When Al₅CuPt₄ (P4/m, No. 83) is calculated with GGA-PBEsol, the bulk modulus is 181 GPa.
When Hf₂InN (R3̄m, No. 166) is calculated with MACE-MPA-0 (machine-learned potential), the bulk modulus is 140 GPa.
We ran HSE06 hybrid DFT on InLiSc₂ (Cmcm, No. 63) and found that its bulk modulus is 58 GPa.
When PtTi₂W (P4/mmm, No. 123) is calculated with DFT-LDA, the bulk modulus is 231 GPa.
When Cu₄KP₃ (R3̄m, No. 166) is calculated with GGA-PBEsol, the bulk modulus is 70 GPa.
When Ga₄Pt₃Sr (P4/mmm, No. 123) is calculated with PET-OMAD-S (machine-learned potential), the bulk modulus is 103 GPa.
We ran GGA-PBEsol on CdRh₂Zn (Fm3̄m, No. 225) and found that its bulk modulus is 178 GPa.
When AuKSe (Cmcm, No. 63) is calculated with GGA-PBEsol, the bulk modulus is 15 GPa.
We ran rVV10 on Bi₄O₂S₂SeTe (Cm, No. 8) and found that its bulk modulus is 29 GPa.
We ran PET-OMat-S (machine-learned potential) on KRhSe₂ (P3̄m1, No. 164) and found that its bulk modulus is 52 GPa.
We ran PET-OMat-S (machine-learned potential) on Cu4ZnGe2 (P4/mmm) and found that its bulk modulus is 99 GPa.
When CdF₄Sr (I4₁/a, No. 88) is calculated with r2SCAN meta-GGA, the bulk modulus is 61 GPa.
When CoCu₂IrNi₄ (I4/mmm, No. 139) is calculated with PET-OMat-S (machine-learned potential), the bulk modulus is 187 GPa.
When BaO₆Sc₂Sn (R3, No. 146) is calculated with GGA-PBEsol, the bulk modulus is 141 GPa.
When Au₃Cu₂Sn (C2/m, No. 12) is calculated with r2SCAN meta-GGA (remark: doubtful: it relaxed to a cell whose proportions differ from the given one's by over 8%), the bulk modulus is 83 GPa.
When La₂Nb₃Ru₆Ta (I4mm, No. 107) is calculated with PET-OMat-S (machine-learned potential), the bulk modulus is 144 GPa.
When MgTaAu2 (Pmmm) is calculated with PET-MAD-S 1.6 (machine-learned potential), the bulk modulus is 126 GPa.
When AgAuMgTi (F4̄3m, No. 216) is calculated with PET-MAD-S 1.6 (machine-learned potential), the bulk modulus is 92 GPa.
We ran PET-OMat-S (machine-learned potential) on Co₃MnSi₄Tb₂ (C222, No. 21) and found that its bulk modulus is 141 GPa.
We ran MACE-MPA-0 (machine-learned potential) on Fe₃InSn₂ (P6/mmm, No. 191) (remark: not the ground state) and found that its bulk modulus is 92 GPa.
We ran PET-MAD-S 1.6 (machine-learned potential) on CaClNSr (R3m, No. 160) and found that its bulk modulus is 55 GPa.
When CdPbSe2 (P4/mmm) is calculated with HSE06 hybrid DFT, the bulk modulus is 56 GPa.
When Ba₂Ca₄GeSi₃Sr₂ (I4mm, No. 107) is calculated with PET-OMAD-S (machine-learned potential), the bulk modulus is 31 GPa.
When Ba₂PPd₃ (Pmm2, No. 25) is calculated with GGA-PBEsol, the bulk modulus is 66 GPa.